At the r²SCAN level, Se3O4 (R-3) shows a theoretical band gap Eg of 2.59 eV.
At the an optimally tuned hybrid with spin-orbit coupling level, triclinic O7 Sn3 Zn1 (P-1) shows a theoretical band gap Eg of 3.60 eV.
According to HSE, Y4In2Se7 (C2/m) has a theoretical band gap Eg of 1.20 eV.
According to HSE, orthorhombic Ba1 K7 Sb1 Te3 (Immm) has a theoretical band gap Eg of 1.61 eV.
According to r²SCAN, rhombohedral B2 N2 Zr3 (R-3m) has a theoretical band gap Eg of 0.00 eV.
At the HSEsol level, orthorhombic lanthanum indate shows a theoretical band gap Eg of 4.43 eV.
At the r2SCAN+rVV10 level, AgHf2Te4 (P2/m) shows a theoretical band gap Eg of 0.00 eV.
According to r2SCAN+rVV10, tetragonal Li6 Mg1 Te4 (P42/nmc) has a theoretical band gap Eg of 2.99 eV.